DFT results

Calculations on tetragonal CuMnThSi$_{2}$ in P4$_{2}$/mmc with r²SCAN yield a V/N of 17.1 Å^3/atom.
Calculations on orthorhombic MoNbEu$_{2}$N$_{4}$ in Pmma with PBE yield a theoretical bandgap energy of 0.00 eV.